DFT results

reaction PhMe* + O* → cyclo[C(CH2)CHCHCHCHCH]* + OH* on Mo(110) | rev-vdW-DF2 | C-H distance in the transition state (breaking bond) 1.46 Å | H-O distance in the transition state (forming bond) 1.20 Å | magnitude of the transition state's imaginary frequency (rigid slab) 1248 cm-1 | net Bader charge on the adsorbate in the transition state -1.88 e | zero-point correction to the forward barrier -0.13 eV